Formula & Symmetry & System & Functional & Remark & Result \\
\hline
UPtGe & P$\bar{6}$2m & - & PET-OMat-S (machine-learned potential) & - & c$_{44}$ 32.44 GPa; Poisson's ratio (Hill) 0.405; aggregate compressional wave velocity V$_P$ 3.258 km/s; transverse elastic wave velocity in the polycrystal 1.304 km/s; Debye temperature (elastic) 162.3 K \\
MgMn4S3Se2 & R3m & on the lattice of MgCd4S3Se2 & MACE-MPA-0 (machine-learned potential) & - & c$_{44}$ 15.29 GPa; Poisson's ratio (Hill) 0.289; aggregate compressional wave velocity V$_P$ 4.391 km/s; transverse elastic wave velocity in the polycrystal 2.394 km/s; Debye temperature (elastic) 264.5 K \\
Pt3Ag2Cu2 & I4mm & - & SevenNet-0 (machine-learned potential) & - & c$_{44}$ 72.55 GPa; Poisson's ratio (Hill) 0.365; aggregate compressional wave velocity V$_P$ 3.839 km/s; transverse elastic wave velocity in the polycrystal 1.768 km/s; Debye temperature (elastic) 241.2 K \\
SrLaRu2Si2 & P4mm & - & PET-OMAD-S (machine-learned potential) & - & c$_{44}$ 33.39 GPa; Poisson's ratio (Hill) 0.188; aggregate compressional wave velocity V$_P$ 4.279 km/s; transverse elastic wave velocity in the polycrystal 2.652 km/s; Debye temperature (elastic) 314.5 K \\
ordered In$_{0.5}$Ga$_{0.5}$As$_{0.25}$Sb$_{0.75}$ & P3m1 & - & GGA-PBEsol & - & c$_{44}$ 20.20 GPa; Poisson's ratio (Hill) 0.290; estimated Vickers hardness (empirical correlation) 3.515 GPa; aggregate compressional wave velocity V$_P$ 3.756 km/s; transverse elastic wave velocity in the polycrystal 2.042 km/s; Debye temperature (elastic) 218.1 K \\
CrFe$_5$Ga$_2$ & I4/mmm & - & PET-OMat-S (machine-learned potential) & - & c$_{44}$ 119.7 GPa; Poisson's ratio (Hill) 0.285; aggregate compressional wave velocity V$_P$ 5.392 km/s; transverse elastic wave velocity in the polycrystal 2.957 km/s; Debye temperature (elastic) 435.8 K \\
SrAuS₂ & R3̄m, #166 & - & GGA-PBEsol & doubtful: the cell's symmetry or starting geometry may have kept it from a lower structure & c$_{44}$ -1.89 GPa \\
Pb$_3$Ge$_3$S$_2$Se$_4$ & P$\bar{3}$m1 & - & PET-OMat-S (machine-learned potential) & - & c$_{44}$ 44.38 GPa; Poisson's ratio (Hill) 0.264; aggregate compressional wave velocity V$_P$ 3.641 km/s; transverse elastic wave velocity in the polycrystal 2.063 km/s; Debye temperature (elastic) 232.6 K \\
elpasolite Cs₂NaBiBr₆ & - & - & GGA-PBEsol & - & c$_{44}$ 5.53 GPa; Poisson's ratio (Hill) 0.290; aggregate compressional wave velocity V$_P$ 2.512 km/s; transverse elastic wave velocity in the polycrystal 1.367 km/s; Debye temperature (elastic) 136.6 K \\
LuFeSi & P4/nmm & - & MACE-MPA-0 (machine-learned potential) & - & c$_{44}$ 60.02 GPa; Poisson's ratio (Hill) 0.302; aggregate compressional wave velocity V$_P$ 5.061 km/s; transverse elastic wave velocity in the polycrystal 2.694 km/s; Debye temperature (elastic) 349.1 K \\
LaFeGa$_5$ & P4/mmm & - & PET-OMat-S (machine-learned potential) & not the ground state & c$_{44}$ 53.67 GPa; Poisson's ratio (Hill) 0.221; aggregate compressional wave velocity V$_P$ 4.548 km/s; transverse elastic wave velocity in the polycrystal 2.722 km/s; Debye temperature (elastic) 335.5 K \\
Ta$_4$Nb$_5$ & I4/mmm & - & PET-OMAD-S (machine-learned potential) & - & c$_{44}$ 19.15 GPa; Poisson's ratio (Hill) 0.435; aggregate compressional wave velocity V$_P$ 3.878 km/s; transverse elastic wave velocity in the polycrystal 1.314 km/s; Debye temperature (elastic) 171.0 K \\
Sc$_5$PdZn$_4$ & P4/mmm & - & PET-OMAD-S (machine-learned potential) & - & c$_{44}$ 59.56 GPa; Poisson's ratio (Hill) 0.283; aggregate compressional wave velocity V$_P$ 4.978 km/s; transverse elastic wave velocity in the polycrystal 2.739 km/s; Debye temperature (elastic) 347.9 K \\
Li3SbSSe3 & R3m & - & SevenNet-0 (machine-learned potential) & - & c$_{44}$ 5.70 GPa; Poisson's ratio (Hill) 0.228; aggregate compressional wave velocity V$_P$ 2.125 km/s; transverse elastic wave velocity in the polycrystal 1.262 km/s; Debye temperature (elastic) 131.1 K \\
Mg$_5$HgSSe$_5$ & R3 & - & PET-MAD-S 1.6 (machine-learned potential) & - & c$_{44}$ 14.43 GPa; Poisson's ratio (Hill) 0.344; aggregate compressional wave velocity V$_P$ 4.229 km/s; transverse elastic wave velocity in the polycrystal 2.059 km/s; Debye temperature (elastic) 231.8 K \\
FeMg$_6$Ge$_2$ & P$\bar{6}$2m & - & MACE-MPA-0 (machine-learned potential) & - & c$_{44}$ 29.55 GPa; Poisson's ratio (Hill) 0.275; aggregate compressional wave velocity V$_P$ 5.044 km/s; transverse elastic wave velocity in the polycrystal 2.812 km/s; Debye temperature (elastic) 350.2 K \\
BiAlCl$_6$ & R$\bar{3}$ & - & PET-OMat-S+D3(BJ) (machine-learned potential) & - & c$_{44}$ 29.26 GPa; Poisson's ratio (Hill) 0.239; aggregate compressional wave velocity V$_P$ 3.925 km/s; transverse elastic wave velocity in the polycrystal 2.297 km/s; Debye temperature (elastic) 262.7 K \\
RhCo$_2$ & Fd$\bar{3}$m & - & BEEF-vdW & - & c$_{44}$ 93.18 GPa; highest spin moment of any atom 1.887 μB; Poisson's ratio (Hill) 0.312; aggregate compressional wave velocity V$_P$ 5.663 km/s; transverse elastic wave velocity in the polycrystal 2.962 km/s; Debye temperature (elastic) 426.1 K \\
Ta$_4$Fe$_5$Ge & P4/mmm & - & MACE-MPA-0 (machine-learned potential) & - & c$_{44}$ 77.92 GPa; Poisson's ratio (Hill) 0.338; aggregate compressional wave velocity V$_P$ 4.615 km/s; transverse elastic wave velocity in the polycrystal 2.281 km/s; Debye temperature (elastic) 317.6 K \\
Ni$_5$Mn$_3$ & I4/mmm & - & MACE-MPA-0 (machine-learned potential) & - & c$_{44}$ 127.0 GPa; Poisson's ratio (Hill) 0.352; aggregate compressional wave velocity V$_P$ 5.378 km/s; transverse elastic wave velocity in the polycrystal 2.571 km/s; Debye temperature (elastic) 375.9 K \\
TiNi$_6$Si & P4/mmm & - & PET-OMat-S (machine-learned potential) & - & c$_{44}$ 126.7 GPa; Poisson's ratio (Hill) 0.298; aggregate compressional wave velocity V$_P$ 6.450 km/s; transverse elastic wave velocity in the polycrystal 3.463 km/s; Debye temperature (elastic) 514.8 K \\
ZnHfO3 & R-3c & - & MACE-MPA-0 (machine-learned potential) & - & c$_{44}$ 92.20 GPa; Poisson's ratio (Hill) 0.299; aggregate compressional wave velocity V$_P$ 6.134 km/s; transverse elastic wave velocity in the polycrystal 3.287 km/s; Debye temperature (elastic) 476.5 K \\
MnNi$_4$ & I4/m & - & MEAM (force field) & - & c$_{44}$ 101.6 GPa; Poisson's ratio (Hill) 0.320; aggregate compressional wave velocity V$_P$ 5.762 km/s; transverse elastic wave velocity in the polycrystal 2.967 km/s; Debye temperature (elastic) 441.7 K \\
Nb$_7$Ir & R$\bar{3}$m & - & SevenNet-l3i5 (machine-learned potential) & - & c$_{44}$ 30.28 GPa; Poisson's ratio (Hill) 0.431; aggregate compressional wave velocity V$_P$ 4.973 km/s; transverse elastic wave velocity in the polycrystal 1.736 km/s; Debye temperature (elastic) 224.2 K \\
VCu & P4/mmm & in the unit cell of VRh & PET-OMat-S (machine-learned potential) & - & c$_{44}$ 90.08 GPa; Poisson's ratio (Hill) 0.353 \\
ordered Cd$_{0.875}$Mg$_{0.125}$S$_{0.875}$Se$_{0.125}$ & R3m & - & SevenNet-l3i5 (machine-learned potential) & - & c$_{44}$ 13.67 GPa; Poisson's ratio (Hill) 0.363; aggregate compressional wave velocity V$_P$ 4.061 km/s; transverse elastic wave velocity in the polycrystal 1.884 km/s; Debye temperature (elastic) 212.4 K \\
In$_4$SnSb$_2$Se & I$\bar{4}$2m & - & GGA-PBEsol & - & c$_{44}$ 24.62 GPa; Poisson's ratio (Hill) 0.297; aggregate compressional wave velocity V$_P$ 3.421 km/s; transverse elastic wave velocity in the polycrystal 1.837 km/s; Debye temperature (elastic) 189.2 K \\
Hf4Fe3Zn & P4/mmm & - & GGA-PBEsol & - & c$_{44}$ 65.18 GPa; Poisson's ratio (Hill) 0.313; aggregate compressional wave velocity V$_P$ 4.531 km/s; transverse elastic wave velocity in the polycrystal 2.366 km/s; Debye temperature (elastic) 316.1 K \\
ordered Hg$_{0.5}$Mg$_{0.5}$S$_{0.25}$Se$_{0.75}$ & P3m1 & - & PET-OMAD-S (machine-learned potential) & - & c$_{44}$ 10.63 GPa; Poisson's ratio (Hill) 0.381; aggregate compressional wave velocity V$_P$ 3.436 km/s; transverse elastic wave velocity in the polycrystal 1.505 km/s; Debye temperature (elastic) 169.7 K \\
CaAg$_2$S$_2$ & P$\bar{3}$m1 & - & PET-MAD-S 1.6 (machine-learned potential) & - & c$_{44}$ 23.12 GPa; Poisson's ratio (Hill) 0.342; aggregate compressional wave velocity V$_P$ 4.209 km/s; transverse elastic wave velocity in the polycrystal 2.063 km/s; Debye temperature (elastic) 250.6 K \\
LuCuMgAs$_2$ & P3m1 & - & PET-MAD-S 1.6 (machine-learned potential) & - & c$_{44}$ 41.16 GPa; Poisson's ratio (Hill) 0.226; aggregate compressional wave velocity V$_P$ 4.267 km/s; transverse elastic wave velocity in the polycrystal 2.540 km/s; Debye temperature (elastic) 309.2 K \\
Sr$_2$ErPt$_4$Si$_3$ & P$\bar{4}$m2 & - & PET-OMat-S (machine-learned potential) & - & c$_{44}$ 33.66 GPa; Poisson's ratio (Hill) 0.380; aggregate compressional wave velocity V$_P$ 3.702 km/s; transverse elastic wave velocity in the polycrystal 1.629 km/s; Debye temperature (elastic) 200.7 K \\